Compound	Theory	Remark	Result
single indium adatom at the B-type step edge, with its triangular microfacet, on platinum (111)	transition-state theory on PBEsol	the same calculation in r2SCAN+rVV10 missed its lab check on barriers	intralayer hop rate per path on the terrace, 25 °C 1.4e+10 s⁻¹; intralayer hop rate per path on the terrace, 100 °C 3.6e+10 s⁻¹
single antimony adatom at the B-type step edge, with its triangular microfacet, on palladium (111)	transition-state theory on r²SCAN+rVV10 with PBEsol's prefactor	this method missed its lab check on barriers; the slab's magnetism may be an artefact; only a scale, as the barrier is under 3 kT	intralayer hop rate per path on the terrace, 250 °C 1.2e+11 s⁻¹; intralayer hop rate per path on the terrace, 400 °C 2.3e+11 s⁻¹
single tin adatom at the B-type step edge, with its triangular microfacet, on iridium (111)	transition-state theory on RPBE with r²SCAN+rVV10's prefactor	the same calculation in r2SCAN+rVV10 missed its lab check on barriers; only a scale, as the barrier is under 3 kT	intralayer hop rate per path on the terrace, 250 °C 1e+11 s⁻¹; intralayer hop rate per path on the terrace, 400 °C 1.8e+11 s⁻¹
one Cr adatom at the A step of Au(111), the step with a square microfacet	transition-state theory on PBEsol with r²SCAN+rVV10's prefactor	the same calculation in r2SCAN+rVV10 missed its lab check on barriers	intralayer hop rate per path on the terrace, 25 °C 4.6e+10 s⁻¹